Simulation summary

Crystal; System; Functional; Mean length of its S-W bonds to the surface (before the kick) [Å]; Bader charge of the kicked S (before the kick) [e]; Mean Bader charge of the W bonded to it (before the kick) [e]
monolayer WS2; recoil ejection of S from the surface, outermost S atom held by 3 S-W bonds to the surface, recoil direction 50° from the outward normal with random open azimuth, 1.39 nm² cell, 0 K; r²SCAN; 2.40; -0.63; 1.25